{"formula": "VLi2O3", "sg": "#63", "xc": "r²SCAN+U", "mean atomic volume [Å3/atom]": 10.0}
{"formula": "YBO2Se", "sg": "Cmc21", "xc": "DFT (r2SCAN)", "mean atomic volume [Å3/atom]": 19.4}
{"formula": "zircon-type ScPO4", "sg": "I41/amd", "xc": "DFT (r2SCAN)", "theoretical density [g/cc]": 3.69, "energy above the convex hull of competing phases [meV atom⁻¹]": -152, "cohesive energy of the solid [eV atom⁻¹]": 6.29, "lab value": "density 3.7 g/cm³ (tetragonal)"}
{"formula": "PtLi2H2", "sg": "#139", "xc": "DFT (r2SCAN)", "ρ(300 K) [μΩ·cm]": 9.1}
{"formula": "Sr2NI", "sg": "#166", "xc": "r²SCAN+rVV10", "formation energy per atom [eV atom⁻¹]": -1.35}
{"formula": "PoS2", "sg": "#166", "xc": "r²SCAN+D4", "mean atomic volume [Å3/atom]": 26.8}
{"formula": "Cu4YLu5", "sg": "#123", "xc": "DFT (r2SCAN)", "mean atomic volume [Å3/atom]": 21.5}
{"formula": "Pb2BaS3", "sg": "#44", "xc": "r²SCAN+rVV10", "formation energy per atom [eV atom⁻¹]": -1.25}